Calculated properties

1. Hf-Ta-Ir compound HfTa4Ir5 (#123), (110) slab, 6.1 Å slab: DFT-HSE06 (remark: doubtful: it includes the strain energy of another functional's geometry) surface energy γ 2.88 J m-2
2. La-Ir-Zn compound La5Ir2Zn5 (#12), (100) slab, 17.2 Å slab: DFT-HSE06 (remark: doubtful: it includes the strain energy of another functional's geometry) surface energy γ 0.90 J m-2